Calculated properties

| Compound | Case | Method | Lattice constant a [Å] | Lattice constant b [Å] | Mean distance to the nearest neighbour [Å] | Height between the outermost atoms [Å] | Mean distance from Se to its 3 nearest neighbours [Å] |
|---|---|---|---|---|---|---|---|
| PbSeO₃ | two-dimensional (2D) nanosheet | GGA-PBEsol | 5.878 | 6.723 | 1.836 | 2.639 | 1.728 |